Simulation summary

## Sr$_{3}$LaFe$_{4}$Zn$_{4}$As$_{8}$ [P4mm, #99]
DFT-r2SCAN results
theoretical density: 6.01 g/cm3
energy relative to the most stable decomposition products: 73 meV/atom
cohesive energy of the solid: 3.53 eV/atom
density of states at the Fermi level: 0.30 per eV per atom

## BiCu(CO$_{3}$)$_{2}$ [P2$_{1}$/c, #14]
r2SCAN+rVV10 results
theoretical density: 5.35 g/cm3
energy relative to the most stable decomposition products: 54 meV/atom
cohesive energy of the solid: 5.19 eV/atom

## SrCr2O4 [Pmmn]
DFT-r2SCAN results
theoretical density: 4.86 g/cm3
energy relative to the most stable decomposition products: -59 meV/atom
cohesive energy of the solid: 5.56 eV/atom

## Sr$_{2}$NiIrO$_{6}$ [P2$_{1}$/c, #14]
r2SCAN+U results
theoretical density: 7.12 g/cm3
energy relative to the most stable decomposition products: -39 meV/atom

## MoCoPd$_{3}$P$_{5}$ [P2, #3]
r2SCAN+rVV10 results
theoretical density: 7.01 g/cm3
energy relative to the most stable decomposition products: 95 meV/atom
cohesive energy of the solid: 4.67 eV/atom
density of states at the Fermi level: 0.33 per eV per atom

## Li$_{3}$Te$_{2}$ [C2/m, #12]
DFT-r2SCAN results
theoretical density: 3.58 g/cm3
energy relative to the most stable decomposition products: 67 meV/atom
cohesive energy of the solid: 2.86 eV/atom

## SrMo$_{2}$O$_{5}$ [Cccm, #66]
DFT-r2SCAN results
theoretical density: 6.39 g/cm3
energy relative to the most stable decomposition products: 91 meV/atom
cohesive energy of the solid: 5.82 eV/atom
density of states at the Fermi level: 0.25 per eV per atom

## SmMoRuSi$_{2}$ [I$\bar{4}$m2, #119]
DFT-PBEsol results
theoretical density: 7.78 g/cm3
energy relative to the most stable decomposition products: 167 meV/atom
density of states at the Fermi level: 1.13 per eV per atom

## TaMoO [P2$_{1}$, #4]
DFT-r2SCAN results
theoretical density: 11.68 g/cm3
energy relative to the most stable decomposition products: 129 meV/atom
cohesive energy of the solid: 6.89 eV/atom
density of states at the Fermi level: 0.39 per eV per atom

## CaHfO [Pmmn, #59], spin-restricted
DFT-r2SCAN results
theoretical density: 7.60 g/cm3
cohesive energy of the solid: 5.84 eV/atom
density of states at the Fermi level: 0.362 per eV per atom

## NiCu4P2 [I4/m]
r2SCAN+rVV10 results
theoretical density: 6.80 g/cm3
energy relative to the most stable decomposition products: 130 meV/atom
cohesive energy of the solid: 4.14 eV/atom
density of states at the Fermi level: 0.44 per eV per atom

## HgMn$_{3}$Te$_{4}$ [P$\bar{4}$m2, #115]
r2SCAN+rVV10 results
theoretical density: 5.73 g/cm3
energy relative to the most stable decomposition products: 24 meV/atom
cohesive energy of the solid: 3.08 eV/atom

## Y$_{3}$B [P6$_{3}$22, #182]
DFT-r2SCAN results
theoretical density: 4.22 g/cm3
energy relative to the most stable decomposition products: 204 meV/atom
cohesive energy of the solid: 4.67 eV/atom
density of states at the Fermi level: 0.64 per eV per atom

## TaAu$_{2}$ [I4/mmm, #139]
DFT-r2SCAN results
theoretical density: 18.09 g/cm3
energy relative to the most stable decomposition products: 22 meV/atom
cohesive energy of the solid: 5.01 eV/atom
density of states at the Fermi level: 0.38 per eV per atom

## BiNi$_{3}$O$_{6}$ [R$\bar{3}$m, #166]
r2SCAN+U+rVV10 results
theoretical density: 8.02 g/cm3
energy relative to the most stable decomposition products: 258 meV/atom

## WCu [P-1]
DFT-r2SCAN results
theoretical density: 14.85 g/cm3
energy relative to the most stable decomposition products: 61 meV/atom
cohesive energy of the solid: 5.87 eV/atom
density of states at the Fermi level: 0.37 per eV per atom

## Sr$_{2}$Lu$_{2}$O$_{5}$ [P2/c, #13]
DFT-r2SCAN results
theoretical density: 6.95 g/cm3
energy relative to the most stable decomposition products: 120 meV/atom
cohesive energy of the solid: 6.31 eV/atom

## B$_{5}$AsN$_{4}$ [P2$_{1}$/c, #14]
r2SCAN+rVV10 results
theoretical density: 2.72 g/cm3
energy relative to the most stable decomposition products: 94 meV/atom
cohesive energy of the solid: 6.43 eV/atom

## WNi$_{3}$Cu$_{2}$ [C2/m, #12]
DFT-r2SCAN results
theoretical density: 11.64 g/cm3
energy relative to the most stable decomposition products: 17 meV/atom
cohesive energy of the solid: 4.98 eV/atom
density of states at the Fermi level: 0.57 per eV per atom

## Sr2VO4F [Pbcm]
DFT-r2SCAN results
theoretical density: 3.79 g/cm3
energy relative to the most stable decomposition products: 72 meV/atom
cohesive energy of the solid: 5.85 eV/atom

## In$_{2}$W$_{3}$N$_{6}$ [Cm, #8]
DFT-r2SCAN results
theoretical density: 11.12 g/cm3
cohesive energy of the solid: 5.39 eV/atom

## Al$_{2}$Hf$_{3}$N$_{5}$ [P3m1, #156]
DFT-r2SCAN results
theoretical density: 9.54 g/cm3
energy relative to the most stable decomposition products: 242 meV/atom
cohesive energy of the solid: 6.58 eV/atom
density of states at the Fermi level: 0.07 per eV per atom

## Cu$_{2}$NiIn [C2/m, #12], spin-restricted
DFT-r2SCAN results
theoretical density: 8.84 g/cm3
cohesive energy of the solid: 3.80 eV/atom
density of states at the Fermi level: 0.385 per eV per atom

## Sr2MnO3 [Pca21]
DFT-r2SCAN results
theoretical density: 4.89 g/cm3
energy relative to the most stable decomposition products: 69 meV/atom
cohesive energy of the solid: 5.15 eV/atom